Simulation summary

GGA-PBEsol run on AgIrLa2 (space group R3m, no. 160) finished: cell volume per atom = 27.8 Å³ per atom
HSEsol run on InPt5 (space group P-62m, no. 189) finished: calculated band gap = 0.00 eV